According to PBEsol, RaCa2As2 (space group P-3m1) has a compression modulus of 38 GPa.
According to r²SCAN, a neutral I vacancy in Cs2TeI4 (space group I4/mmm) (28-atom cell) has a total spin moment per cell of 1 μ_B and a highest spin magnetic moment among all atomic sites of 0.464 μ_B.
According to HSE03, YbMgSi (space group Pnma) has a density of states within about 0.4 eV of the Fermi energy of 0.162 states/eV per atom.
According to PBEsol, Ir(Ta) in ditantalum pentoxide (space group Cmmm) (on 1 of 8 sublattice sites) has a ΔE_sub of 8.6 eV.
At the GAM level, Sn substituting for Ga in SrZn3Ga (space group I4mm) (1 in 5) shows a density of states within about 0.4 eV of the Fermi energy of 0.464 states/eV per atom.
According to PBEsol, Ti5CrN6 (space group C2/m) (remark: not the ground state; without LO-TO splitting) has an ω_max(Γ) of 619 cm⁻¹.
According to r2SCAN+rVV10, a neutral B vacancy in RaB2PbO6 (space group R-3) (30-atom cell, from the pure elements) (remark: doubtful: it includes the strain energy of another functional's geometry) has an energy of formation of 10.4 eV.
At the HSE06 level, K substituting for Na (site 3 of 3) in Na5NpO6 (space group C2/m) (1 in 15) shows a computed width of the largest electronic gap close to E_F of 3.309 eV and a computed E_LUMO − E_HOMO of 3.309 eV.